ordered LiGa0.9375Al0.0625O2 in R-3m by HSE06 → computed energy band gap 5.89 eV
LuTeBr in Pmmn by an optimally tuned hybrid with spin-orbit coupling → computed energy band gap 2.37 eV
SnNa2F6 in P42/mnm by r²SCAN → computed energy band gap 6.20 eV
BiK2F5 in Cmcm by HSE06 → computed energy band gap 6.41 eV